- Cs2NaInCl6 [Fm-3m]: r2SCAN+rVV10 self-trapping energy EST of a hole 0.82 eV, separation between the STH level and the top of the valence band 2.54 eV
- Si3O3N2 [Cmc21]: r2SCAN meta-GGA self-trapping energy EST of a hole 0.40 eV, separation between the STH level and the top of the valence band 1.39 eV
- (SF6)(F2) [P-1]: r2SCAN+rVV10 self-trapping energy EST of a hole 0.67 eV, separation between the STH level and the top of the valence band 1.50 eV, hole polaron hopping barrier 0.11 eV
- Mg₃Ga₄O₉ [C2/m]: r2SCAN meta-GGA self-trapping energy EST of a hole 0.82 eV, separation between the STH level and the top of the valence band 1.97 eV
- LiZn₂AlS₄ [Pc]: r2SCAN meta-GGA self-trapping energy EST of a hole 0.07 eV, separation between the STH level and the top of the valence band 0.76 eV
- CaSiN2 [I-42d]: r2SCAN meta-GGA self-trapping energy EST of a hole 0.30 eV, separation between the STH level and the top of the valence band 1.11 eV
- (NH₄)₂Cd(NH₃)₂(C₂O₄)Cl₂ [P-1]: r2SCAN+rVV10 self-trapping energy EST of a hole 1.47 eV, separation between the STH level and the top of the valence band 3.53 eV
- LiSi₂N₃ [Cmc2₁]: r2SCAN meta-GGA self-trapping energy EST of a hole 0.37 eV, separation between the STH level and the top of the valence band 1.26 eV
- KNaTiO₂(O₂) [Cc]: r2SCAN meta-GGA self-trapping energy EST of a hole 1.30 eV, separation between the STH level and the top of the valence band 2.73 eV
- gallium(III) sulfide (Ga₂S₃) [Cmc2₁]: r2SCAN+rVV10 self-trapping energy EST of a hole 0.19 eV, separation between the STH level and the top of the valence band 0.56 eV
- (CO₂)(SO₂F₂) [P-42₁m]: r2SCAN+rVV10 (remark: no self-trapped carrier was found) self-trapping energy EST of a hole 0.00 eV
- CaSi(BO₃)₂ [R-3]: r2SCAN meta-GGA self-trapping energy EST of a hole 0.95 eV, separation between the STH level and the top of the valence band 2.38 eV
- CaAl2O4 [P21/m]: r2SCAN meta-GGA self-trapping energy EST of a hole 0.69 eV, separation between the STH level and the top of the valence band 2.29 eV
- BaSi₄O₉ [C2/m]: r2SCAN meta-GGA self-trapping energy EST of a hole 1.20 eV, separation between the STH level and the top of the valence band 2.71 eV, O-site self-trapped hole (STH) level above the valence band edge 2.71 eV
- anatase-type ZrO2 [I41/amd]: r2SCAN meta-GGA self-trapping energy EST of a hole 0.67 eV, separation between the STH level and the top of the valence band 1.86 eV, O-site self-trapped hole (STH) level above the valence band edge 1.86 eV
- vanadyl arsenate (VO(AsO₄)) [P2₁/c]: r2SCAN+rVV10 self-trapping energy EST of a hole 0.81 eV, separation between the STH level and the top of the valence band 2.10 eV
- kirchhoffite (CsSi₂BO₆): r2SCAN meta-GGA self-trapping energy EST of a hole 0.79 eV, separation between the STH level and the top of the valence band 2.33 eV
- carbon dioxide phase I: r2SCAN+rVV10 self-trapping energy EST of a hole 0.03 eV, separation between the STH level and the top of the valence band 0.47 eV
- calcium stannate (CaSnO₃) [R-3]: r2SCAN meta-GGA self-trapping energy EST of a hole 0.64 eV, separation between the STH level and the top of the valence band 2.05 eV
- NaAg2Y3F12 [P3]: r2SCAN meta-GGA self-trapping energy EST of a hole 1.45 eV, separation between the STH level and the top of the valence band 3.27 eV
- gallium(II) sulfide (GaS) [P4₂/m]: r2SCAN+rVV10 self-trapping energy EST of a hole 0.06 eV, separation between the STH level and the top of the valence band 0.37 eV
- potassium tetrafluoroaluminate (KAlF₄) [P4/mbm]: r2SCAN+rVV10 self-trapping energy EST of a hole 2.09 eV, separation between the STH level and the top of the valence band 4.69 eV, hole polaron hopping barrier 0.42 eV
- YAgScGaO₅ [P31m]: r2SCAN meta-GGA (remark: no self-trapped carrier was found) self-trapping energy EST of a hole 0.00 eV
- Y₂CdF₈ [P2₁/c]: r2SCAN meta-GGA self-trapping energy EST of a hole 1.41 eV, separation between the STH level and the top of the valence band 3.70 eV